Calculated properties

Crystal	Case	Theory	Remark	Passivation reaction energy (negative if exothermic) exchanging atoms with N2 molecules (Fermi level at mid-gap of monoclinic HfO2) [eV]	Passivation reaction energy (negative if exothermic) from NH3, releasing 3/2 H2 (Fermi level at mid-gap of monoclinic HfO2) [eV]
V_O–N complex near the m-HfO2(001)/a-SiO2 interface	interface 1, 5.9 Å deep in the monoclinic HfO2	DFT-r2SCAN	one site in one model; not checked against measurements	-0.77	0.22